DFT results

Pt3In2 in Pnma, neutral Pt vacancy / r²SCAN / change in net magnetic moment per vacancy 0.00 μ_B
GaAlTe₂ in Cmc2₁, neutral aluminum vacancy / r²SCAN+rVV10 / change in net magnetic moment per vacancy 0.74 μ_B
DyRuSi2 in P21/m, neutral Dy vacancy / r²SCAN (remark: 4f moments left out) / change in net magnetic moment per vacancy 0.00 μ_B
TlAcW₂O₈ in I-4, neutral thallium vacancy / r²SCAN / change in net magnetic moment per vacancy 1 μ_B
Be₃Ta₂N₄ in P6₃/mmc, neutral nitrogen vacancy / r²SCAN / change in net magnetic moment per vacancy 1 μ_B
monoclinic perovskite bismuth scandate, neutral oxygen vacancy / r²SCAN / change in net magnetic moment per vacancy 0.00 μ_B
Li₃₂Hf₁₆AsN₃₁ in P3m1, neutral nitrogen vacancy / r²SCAN / change in net magnetic moment per vacancy 0.00 μ_B
Sc3Al5O12 in Ia-3d, neutral Sc vacancy / r²SCAN / change in net magnetic moment per vacancy 3 μ_B
LiSrCaAlSbSe2 in R-3m, neutral Se vacancy / r²SCAN / change in net magnetic moment per vacancy 0.00 μ_B
KTlBr₄ in I4mm, neutral thallium vacancy / r²SCAN+rVV10 / change in net magnetic moment per vacancy 0.00 μ_B
Mn2AlC in P63/mmc, neutral Al vacancy / r²SCAN / change in net magnetic moment per vacancy 0.01 μ_B
Cs₈PdI₆ in I4/mmm, neutral iodine vacancy / r²SCAN+rVV10 / change in net magnetic moment per vacancy 1 μ_B
glaserite-type K₃ScV₂O₈, neutral oxygen vacancy / r²SCAN / change in net magnetic moment per vacancy 0.00 μ_B
Mg₉Ge₂S₈ in R3m, neutral sulfur vacancy / r²SCAN / change in net magnetic moment per vacancy 0.00 μ_B
BaSr3Fe2Ti2O12 in P4/mmm, neutral O vacancy / r²SCAN+U / change in net magnetic moment per vacancy 1.81 μ_B
Li3BiO4 in P2/c, neutral O vacancy / r²SCAN+rVV10 / change in net magnetic moment per vacancy 0.00 μ_B